Crystal  Space group  Functional  Volume per atom [A^3/atom]
Mo2 Ta1 W1  Cmm2, orthorhombic  PET-OMAD-S (machine-learned potential)  16